Calculated properties

Sc4MgAg3 (#47); r2SCAN; electron-phonon resistivity at 300 K 38.5 μΩ cm
In3SnO6 (R3); r2SCAN; electron-phonon resistivity at 300 K 52.6 μΩ cm